formula  case  method  remark  result
HfO2 (polar orthorhombic Pca2₁) doped with Ho on 6.25% of the cation sublattice and charge-balanced by vacancies on 1.56% of O sites  σ = 0, Hf30Ho2O63 SQS (one configuration), lowest path found for P reversal of 32 f.u., no constraint on the path  HSE06 on r2SCAN+rVV10 geometries  not checked against measurements  ΔEsw (switching barrier) 60.7 meV per formula unit
ferroelectric Pca21-phase HfO2 with uncompensated V_O (3.12% of O sites)  film normal (111), 0% biaxial strain, Hf32O62 supercell, collective polarization reversal through Pbcm (No. 57), oxygen crossing the cation planes  r2SCAN+rVV10  not checked against measurements  ΔEsw (switching barrier) 153.4 meV per formula unit; E_reversed − E_initial (dopants fixed in place) 0.0 meV per formula unit; c-axis spontaneous polarization, half the polarization change on switching 66.9 μC cm⁻²; out-of-plane spontaneous polarisation 39.1 μC cm⁻²